First-principles data

Crystal & Symmetry & Case & Functional & Remark & Result \\
\hline
Hf2ZrN2 & C2/m & - & r²SCAN+D3(BJ)-ATM & - & density of states within about 0.4 eV of the Fermi energy 0.349 states/eV per atom \\
InSn & P4/mmm & -1% [100] uniaxial strain & hybrid DFT (HSE06) & doubtful: the k-mesh, or the interpolation on it, may be too coarse & volume 27.0 Å³ per atom \\
TaNb & Fd-3m & - & LAK & - & density of states within about 0.2 eV of the Fermi energy 1.442 states/eV per atom; average Fermi velocity 5.191 10⁵ m/s \\
NaScBi$_{2}$O$_{6}$ & R3 & (0001) biaxial strain, ε = -1.5% & DFT (PBEsol) & doubtful & ε$_{s}$ 21.3 \\
chalcopyrite-type CuPN$_{2}$ & - & - & hybrid DFT (HSE06) & doubtful: the step to a band edge, which was taken from another method's bands, may not hold here & calculated bandgap energy 3.43 eV \\
MgCdZn$_{2}$O$_{4}$ & R3m & - & DFT (PBEsol) & - & average electron effective mass 0.15 m_e \\
Co2Pt2CuAl & P4mm & - & DFT (r2SCAN) & - & volumetric mass density 12.79 g cm⁻³; average nearest-neighbour interatomic distance 2.553 Å; a-axis lattice constant 2.743 Å; cell parameter along the c axis 10.33 Å; Cu-site bond length averaged over the 12 nearest neighbours 2.648 Å \\
Sn4GeSe5 & I4 & - & DFT-LDA & - & calculated bandgap energy 0.47 eV \\
dreyerite (BiVO$_{4}$) & - & +1.6% biaxial strain in (001), no Poisson relaxation & revTPSS & - & strain energy 4.566 meV atom⁻¹; average of the two in-plane principal stresses (tension taken as positive) 3.454 GPa \\
MoCl$_{6}$ & P-31m & at 0.5 GPa & rVV10 & - & lowest zone-centre optic mode frequency (negative when imaginary) 74.61 1/cm \\
SrAgBi & I4$_{1}$md & - & DFT (r2SCAN) & - & lowest zone-centre optic mode frequency (negative when imaginary) 26.90 1/cm \\
K$_{3}$Ta$_{2}$PO$_{9}$ & P-3m1 & - & DFT (r2SCAN) & - & volumetric mass density 6.476 g cm⁻³; average nearest-neighbour interatomic distance 2.014 Å; a-axis lattice constant 5.404 Å; cell parameter along the c axis 6.632 Å; P-site bond length averaged over the 6 nearest neighbours 1.748 Å \\